{"compound": "Ce1 Ge1 S4 Tl2", "space_group": "P2/m, #10", "method": "HSE", "theoretical energy band gap [eV]": 0.93}
{"compound": "La5Sn3As", "space_group": "P63/mcm", "method": "r²SCAN", "intensity reflection coefficient at 450 nm [%]": 42, "intensity reflection coefficient at 550 nm [%]": 47, "intensity reflection coefficient at 633 nm [%]": 44, "intensity reflection coefficient at 650 nm [%]": 43}
{"compound": "Rh1 S3 U1", "space_group": "Pnma, #62", "method": "r²SCAN", "plasma energy ħω_p [eV]": 1.11, "Fermi velocity v_F (rms) [×10⁵ m/s]": 1.54, "ρλ [×10⁻¹⁶ Ω m²]": 67.8, "minimum plasma frequency [eV]": 0.57, "maximum plasma energy ħω_p [eV]": 1.35, "resistivity × MFP along the best axis [×10⁻¹⁶ Ω m²]": 44.5}
{"compound": "C4H20MnN4O18V6", "space_group": "P-1, #2", "method": "r2SCAN+U+rVV10", "average manganese spin moment with its induced spin polarisation included [μB]": 5}
{"compound": "ordered Mg0.5Zn0.5Pt3", "space_group": "P4/mmm, #123", "method": "r²SCAN", "bare intraband plasma frequency ħω_p [eV]": 6.10, "smallest principal Drude plasma energy ħω_p [eV]": 6.04, "−Re(ε)/Im(ε) at a wavelength of 633 nm": 0.28, "solar-weighted absorptance of an optically thick sample [%]": 31, "T_lum (film thickness 10 nm) [%]": 16, "spectral width of the hyperbolic regime [eV]": 0.00}
{"compound": "B2 Co3 Zr1", "space_group": "P6/mmm, #191", "method": "r²SCAN", "interband contribution to ε_2 at 0.5 eV": 59, "interband contribution to ε_2 at 0.75 eV": 39, "interband contribution to ε_2 at 1 eV": 31, "interband contribution to ε_2 at 1.25 eV": 27, "interband contribution to ε_2 at 1.5 eV": 27, "interband contribution to ε_2 at 2 eV": 22}
{"compound": "Au2 Ca5 Sb5", "space_group": "C2/m, #12", "method": "r2SCAN+rVV10", "avg. Im ε_inter for λ from 800 to 2500 nm": 12}
{"compound": "TaNbCu2Al2", "space_group": "Amm2", "method": "r²SCAN", "44 component of the elastic stiffness tensor in Voigt notation [GPa]": 106, "55 component of the elastic stiffness tensor in Voigt notation [GPa]": 104, "66 component of the elastic stiffness tensor in Voigt notation [GPa]": 108}
{"compound": "Ca1 O3 Zr1", "space_group": "P4mm, #99", "method": "r2SCAN shifted to the HSE06 gap", "n_∞": 1.92, "high-frequency dielectric constant": 3.70, "n(589 nm)": 1.96, "birefringence in the long-wavelength limit": 0.001, "Δn at 589 nm": 0.001, "reciprocal dispersive power": 40, "experiment": "Ca1 O3 Zr1 (orthorhombic perovskite, Pnma): refractive index 2.06 (at 589 nm, greatest principal value)"}
{"compound": "In2 Ru1", "space_group": "P4/mmm, #123", "method": "r²SCAN", "interband contribution to ε_2 at 3 eV": 6.2, "interband contribution to ε_2 at 5 eV": 13}
{"compound": "Au3 Ga2 Pd1", "space_group": "C2/m, #12", "method": "r²SCAN", "DOS at E_F [per eV per atom]": 0.26}
{"compound": "Ag2 Ga1 Sn1 Te4", "space_group": "Fmm2, #42", "method": "r2SCAN+rVV10", "Sn-site V_zz [×10²¹ V/m²]": -2.12, "asymmetry parameter of the electric field gradient at Sn": 0.35}
{"compound": "Ge2 Pd1", "space_group": "Pnnm, #58", "method": "r²SCAN", "magnitude of the Ge quadrupole coupling constant [MHz]": 47.2, "position of the highest-frequency peak in the germanium NQR spectrum [MHz]": 7.61}
{"compound": "Bi1 S3 Sr1", "space_group": "P212121, #19", "method": "r2SCAN+rVV10", "⟨q_Bader⟩(Sr) [e]": 1.55, "⟨q_Bader⟩(Bi) [e]": 1.31, "⟨q_Bader⟩(S) [e]": -0.95}
{"compound": "Al2 Pd1 Zr1", "space_group": "Pnma, #62", "method": "r²SCAN", "DOS at E_F [per eV per atom]": 0.16}
{"compound": "Cs1 Gd2 Rb1 Te4", "space_group": "P-6m2, #187", "method": "r2SCAN+rVV10 shifted to the HSE06 gap", "theoretical absorption edge offset above E_g [eV]": 0.33, "direct absorption onset at α = 10 μm⁻¹ [eV]": 2.75, "coefficient of direct absorption for 589 nm light [per μm]": 0.32, "ideal solar cell efficiency η (thickness L = 0.5 μm, direct absorption) [%]": 15.3}
{"compound": "Al2 Ge1 Mn3", "space_group": "Cmmm, #65", "method": "r²SCAN", "formation enthalpy [eV per atom]": -0.25}
{"compound": "C12H18CdN10O10P2", "space_group": "P-1", "method": "r2SCAN+rVV10", "O 2p orbital occupancy per atom": 5.1, "O 2p-band center vs. VBM (occupied states) [eV]": -2.90, "N 2p orbital occupancy per atom": 3.4, "N 2p-band center vs. VBM (occupied states) [eV]": -4.00, "H 1s orbital occupancy per atom": 0.5, "H 1s-band center vs. VBM (occupied states) [eV]": -6.24}
{"compound": "As2 C2 Hf1 V3", "space_group": "P3m1, #156", "method": "r²SCAN", "avg. Im ε_inter for λ from 800 to 2500 nm": 42}
{"compound": "Au6 Cu1 Mn1", "space_group": "C2/m, #12", "method": "r²SCAN", "Mn spin moment magnitude (with SOC) [μB]": 4.31}
{"compound": "Ba1 F8 Ru1 Tl2", "space_group": "P2/m, #10", "method": "r²SCAN", "average electron effective mass [m₀]": 20.00}
{"compound": "LaAgSe2", "space_group": "P-421m", "method": "r2SCAN+rVV10", "∂E_g/∂p [meV/GPa]": 4.3, "theoretical change in band gap per unit volumetric strain [eV]": -0.24, "theoretical direct band gap deformation potential ∂E_g,dir/∂ln V [eV]": -0.24, "bulk modulus B [GPa]": 55.0}
{"compound": "Bi1 La4 N1 Te1", "space_group": "Cmcm, #63", "method": "r2SCAN+rVV10", "La 5d orbital occupancy per atom": 2.0, "lanthanum 5d band centre (filled states only, Fermi level at zero) [eV]": -2.11, "La 4f orbital occupancy per atom": 0.2, "lanthanum 4f band centre (filled states only, Fermi level at zero) [eV]": -2.06, "Bi 6s orbital occupancy per atom": 1.6, "bismuth 6s band centre (filled states only, Fermi level at zero) [eV]": -10.94}
{"compound": "Fe1 Mo1 Nb4", "space_group": "P4/mmm, #123", "method": "r²SCAN", "magnetic moment per atom [μB/atom]": 0.00}